DFT results

| crystal | space group | case | method | calculated Eg [eV] |
|---|---|---|---|---|
| MoV3O8 | C2/m | +0.75% biaxial strain in the (001) plane | hybrid DFT (HSE06) | 0.00 |